First-principles data

r²SCAN run on a regular Si-Si bond with added F near the interface of SiO2 on Si(001), 0.2 Å into the amorphous SiO2 from interface 2 (remark: one site in one model; the passivant doesn't stay bonded at the defect; not checked against measurements) finished: binding energy (positive if bound) relative to interstitial F 7.0 Å into the Si (Fermi level at mid-gap of Si) = 1.00 eV, binding energy (positive if bound) relative to interstitial F 7.0 Å into the Si (Fermi level at the CBM of Si) = 1.43 eV